DFT results

- Ge, substitutional Pd atom (PdGe), at the measured lattice, charge -2, atom: Ge with 1 Pd at 2.38 Å and 3 Ge at 2.43 to 2.46 Å, 2.4 Å from the defect: PBEsol ΔSCF on r²SCAN geometries (remark: such values missed their lab check; the ground state's spin is unsure; one k-point can split like atoms by about 0.3 eV; less sure, as charge may have moved towards the hole) Ge 2p XPS chemical shift relative to the defect-free host -0.95 eV
- bare (1-102) surface of α-Al2O3, etch step *Al + *OH + HCl(g) → *Al-Cl + H2O(g) (HCl turning OH into H2O; once the site has reacted with 1 HCl), 1.22 nm² supercell: RPBE//r²SCAN+rVV10 (remark: not checked against measurements; a higher saddle may lie on the way; the saddle covers only a later part of the step) ΔE‡ relative to the adsorbed reactants 0.66 eV, transition-state energy minus the sum of the isolated reactant energies 0.60 eV